Computed values

Compound, Symmetry, Case, Functional, Work function [eV]
tetragonal Cu2Mn, "I4/mmm, no. 139", (112) face, r2SCAN, 3.9
orthorhombic Pt5NiCo3, "Cmcm, no. 63", (151) face, r2SCAN, 4.9
cubic CoFeV2, "Fm-3m, no. 225", (331) face, r²SCAN+rVV10, 4.3
orthorhombic Cr2NbC2, "Cmcm, no. 63", (023) face, r2SCAN, 4.4
hexagonal Pb3Zr5O, "P63/mcm, no. 193", (0001) face, r2SCAN, 3.3
rhombohedral Mn7Nb4Zr2, "R-3m, no. 166", "(20-25) face, NSP calculation", PBEsol, 4.3
HfTi2, P6/mmm, (30-31) surface, r2SCAN, 3.3
hexagonal Al3MnCa2, "P63/mmc, no. 194", (10-10) face, r2SCAN, 2.8
tetragonal Nb2Ti7Mn2N9, "I4/mmm, no. 139", (112) face, r2SCAN, 3.0
Sc3PtZn2, P-3m1, (01-14) surface, r2SCAN, 3.5
WCoBe, Imma, (211) surface, r2SCAN, 4.4
hexagonal Zr5CSb3, "P63/mcm, no. 193", (11-20) face, r2SCAN, 4.2
orthorhombic CoYSi2, "Cmcm, no. 63", "(100) face, NSP calculation", r2SCAN, 4.2
monoclinic V3Ti2N5, "C2/m, no. 12", (100) face, r2SCAN, 3.4
orthorhombic Ge4Te, "Cmcm, no. 63", (010) face, r²SCAN+rVV10, 4.3
tetragonal SnAlMn4MoNb, "P4/mmm, no. 123", (112) face, r²SCAN+rVV10, 4.5